DFT results

| crystal | symmetry | case | method | workfunction [eV] |
|---|---|---|---|---|
| Y5Al2Te2 | Cmce | (100) surface | r²SCAN | 3.50 |
| orthorhombic FeCo2B | No. 62 | (110) slab | r²SCAN | 4.87 |
| monoclinic LiCa3Ni | No. 11 | (101) slab, spin polarisation off | r²SCAN | 2.86 |
| tetragonal SrGa2Al2 | No. 139 | (103) slab | r²SCAN | 3.91 |
| rhombohedral Y4N3 | No. 166 | (0001) slab | r2SCAN+rVV10 | 4.40 |
| cubic RbPt4Sn12 | No. 204 | (100) slab | r²SCAN | 4.01 |
| HoScOs | Pnma | (001) surface | r²SCAN | 3.23 |
| tetragonal SrMnSb2 | No. 129 | (103) slab | r²SCAN | 3.45 |